CaPt$_2$ (P6$_3$/mmc), (10-10) face, 9.3 Å film by SevenNet-l3i5 (machine-learned potential) -> E$_{surf}$ 1.00 J/m²
PdPtSi$_2$ (P2$_1$/m), (010) face, 3.6 Å film by r2SCAN+rVV10 -> WF 5.09 eV
CaPd$_{12}$ (P6/mmm), nickel substituting for palladium (NiPd) (10-fold site), 1 in 36 by DFT-r2SCAN -> a 5.223 angstrom, unit-cell edge length c 8.999 angstrom, mean dopant–neighbour distance over the 10 closest atoms 2.628 angstrom, atomic volume change ΔΩ/Ω$_0$ -0.635 %
Cd$_2$HgMg$_3$S$_6$ (Cm), gallium substituting for cadmium (GaCd) (site 2 of 2), 1 in 6 by DFT-r2SCAN -> substitution energy 1.10 eV
TiAl3-type InPd$_3$, titanium substituting for palladium (TiPd) (site 2 of 2), 1 in 24 by DFT-r2SCAN -> DOS within ~0.4 eV of E$_F$ 0.440 states/eV per atom
Au$_2$Y$_3$Zn (P4/mmm), (110) face, 5.0 Å film by PET-OMAD-S (machine-learned potential) -> E$_{surf}$ 0.97 J/m²
CGaNb$_2$ (R-3m), neutral niobium-on-gallium antisite (NbGa), 28-atom cell, from the pure elements by DFT-r2SCAN -> energy of formation -0.13 eV
Ir$_8$V (I4/mmm), (110) face, 11.4 Å film by DFT-HSE06 -> DOS within ~0.2 eV of E$_F$ 0.835 states/eV per atom
BaF$_5$IPb$_2$ (P4/nmm), (100) face, 9.0 Å film by DFT-r2SCAN -> VBM depth below vacuum 6.53 eV
B$_2$Ba$_2$CdO$_6$, (100) film, about 8 Å thick, with Pb for the outermost Ba by PBEsol+SOC -> calculated E$_g$ 2.31 eV
V7Ru (I4/mmm), (100) surface, 6.3 Å film by r2SCAN+SOC (remark: doubtful: it includes the strain energy of another functional's geometry) -> E$_{surf}$ 2.92 J/m²
Ni3AsS, (010) film, about 13 Å thick (on the ordered crystal's own axes), with O for the outermost S by DFT-PBEsol -> calculated E$_g$ 0.00 eV
Al$_2$Cu$_8$NiRu (P3m1), neutral ruthenium-on-copper antisite (RuCu) (site 8 of 8), 36-atom cell by HSE03 -> DOS within ~0.4 eV of E$_F$ 0.386 states/eV per atom
CsF$_6$HgNa (P312) by SevenNet-l3i5 (machine-learned potential) -> E$_f$ -1.85 eV/atom
C$_5$Ti$_8$ (R-3m), bromine substituting for carbon (BrC) (site 2 of 3), 1 in 10 by DFT-PBEsol -> DOS within ~0.4 eV of E$_F$ 0.483 states/eV per atom
Zr3O2Se3Te (Cm) by rev-vdW-DF2 -> E$_f$ -1.89 eV/atom
Li$_2$O (Pnma), (001) face, 5.8 Å film by DFT-PBEsol -> E$_{surf}$ 0.60 J/m²
CaMnSe$_3$Sr (Cmcm), neutral missing selenium atom (VSe) (6-fold site), 36-atom cell, from the pure elements by SevenNet-0 (machine-learned potential) (remark: not the ground state) -> energy of formation 3.22 eV
Al$_2$Se$_3$, (110) film, about 7 Å thick, with S for the outermost Se by HSEsol -> calculated E$_g$ 3.36 eV
CoCrPt$_2$ (I4/mmm), (100) face, 3.7 Å film by DFT (LDA) (remark: not the ground state) -> magnetic moment per atom 1.55 Bohr magnetons per atom
TiAuAl, (11-20) film, about 11 Å thick by DFT-r2SCAN -> DOS within ~0.2 eV of E$_F$ 0.951 states/eV per atom
Ti5In4 (I4/mmm), (110) surface, 21.4 Å film by DFT-HSE06 -> DOS within ~0.2 eV of E$_F$ 0.516 states/eV per atom
WCr (Imma), (001) surface, 4.3 Å film by DFT-PBEsol -> WF 4.72 eV
K$_3$O$_8$ScV$_2$ (P-3m1), barium substituting for potassium ($\mathrm{Ba_{K}}$) (12-fold site), 16.7% Ba by r2SCANh -> calculated largest gap near E$_F$ 3.897 eV, calculated energy separation between the highest filled and lowest empty states 0.000 eV, total spin moment per cell 1 Bohr magnetons, maximum atom-resolved spin moment 0.294 Bohr magnetons
BaSr$_2$Zn (P4mm), (110) face, 8.5 Å film by DFT-PBEsol -> WF 2.61 eV
AgCaLaY (P4mm) by DFT-PBEsol (remark: doubtful) -> ⟨v$_F$⟩ 2.516 10⁵ m/s
H$_2$INa$_3$ (Immm), (100) face, 8.6 Å film by DFT-HSE06 -> calculated minimum direct band gap 4.497 eV
CuGe$_3$Pd$_4$Sr$_2$ (P-4m2), neutral germanium-on-palladium antisite (GePd) (site 3 of 3), 30-atom cell, from the pure elements by DFT-r2SCAN -> energy of formation 0.39 eV
GaNiPt$_2$ (P4/mmm), aluminum substituting for gallium (AlGa), 1 in 8 by DFT-PBEsol -> a 3.868 angstrom, unit-cell edge length c 3.613 angstrom, mean dopant–neighbour distance over the 12 closest atoms 2.667 angstrom, atomic volume change ΔΩ/Ω$_0$ -0.074 %
NiPdZn$_5$ (P4/mmm), platinum substituting for nickel (PtNi), 1 in 4 by DFT-HSE06 -> DOS within ~0.4 eV of E$_F$ 0.263 states/eV per atom
Co$_6$FeMn$_5$ (Cmmm) by PET-OMat-S (machine-learned potential) (remark: without LO-TO splitting) -> highest Γ-point phonon frequency 302 cm^-1
β-LiSn, (001) face, 17.1 Å film by DFT-r2SCAN -> calculated E$_g$ 0.00 eV [lab value: bulk LiSn (P2/m): band gap 0 eV (metallic, no gap)]